MACE-MPA-0 (machine-learned potential) gives In2Ga2AsP2Sb (P2) (-1% biaxial strain in the (100) plane) (remark: without LO-TO splitting) a highest optical phonon frequency at Γ of 309 cm⁻¹.
SevenNet-0 (machine-learned potential) gives Sn₃SiGe₄ (Amm2) (remark: without LO-TO splitting) a highest optical phonon frequency at Γ of 314 cm⁻¹.
PBEsol predicts that LaCu₄In (Cmmm) (remark: without LO-TO splitting) has a highest optical phonon frequency at Γ of 232 cm⁻¹.
HSEsol predicts that Pt₂CuLi (Fm3̄m) (remark: without LO-TO splitting) has a highest optical phonon frequency at Γ of 445 cm⁻¹.
HSE06 gives Zn₂GeTe₄ (I4̄2m) (+1.5% uniaxial strain along [100], other dimensions held) (remark: without LO-TO splitting) a highest optical phonon frequency at Γ of 233 cm⁻¹.
EAM (force field) gives TiMo₂Al (F4̄3m) (remark: without LO-TO splitting) a highest optical phonon frequency at Γ of 272 cm⁻¹.
PET-OMat-S (machine-learned potential) predicts that V₆Zn₂C (I4/mmm) (remark: without LO-TO splitting) has a highest optical phonon frequency at Γ of 714 cm⁻¹.
r²SCAN gives AgGa₂S₃I (Cm) (remark: without LO-TO splitting) a highest optical phonon frequency at Γ of 364 cm⁻¹.
SevenNet-0 (machine-learned potential) predicts that In₆P₄SbAs (Cm) (+1.5% biaxial strain in the (010) plane) (remark: without LO-TO splitting) has a highest optical phonon frequency at Γ of 295 cm⁻¹.
In the lab, Se (trigonal selenium, P3121) at ambient pressure shows a highest zone-centre phonon of 237 cm⁻¹ (single crystal, A1, Raman). rVV10 predicts that Se (C2/m) (at 3 GPa) (remark: doubtful: it relaxed to a cell whose proportions differ from the given one's by over 8%; without LO-TO splitting) has a highest optical phonon frequency at Γ of 337 cm⁻¹.
PBEsol predicts that Sc₄C₂SSe (P6̄m2) (remark: without LO-TO splitting) has a highest optical phonon frequency at Γ of 580 cm⁻¹.
PBEsol predicts that LiTlCl₂ (Cmcm) (-1.5% biaxial strain in the (010) plane) (remark: without LO-TO splitting) has a highest optical phonon frequency at Γ of 380 cm⁻¹.
r²SCAN predicts that MoN (P6₃/mmc) (-0.5% uniaxial strain along [0001]) (remark: without LO-TO splitting) has a highest optical phonon frequency at Γ of 608 cm⁻¹.
r²SCAN+D4 gives BiGaO₃ (Pcca) (-1.2% uniaxial strain along [001]) (remark: without LO-TO splitting) a highest optical phonon frequency at Γ of 746 cm⁻¹.
r²SCAN+rVV10 gives MoSnS₂Se₂ (Pm) (remark: without LO-TO splitting) a highest optical phonon frequency at Γ of 364 cm⁻¹.
r²SCAN predicts that BaSrAsSbO₆ (Cm) (remark: without LO-TO splitting) has a highest optical phonon frequency at Γ of 692 cm⁻¹.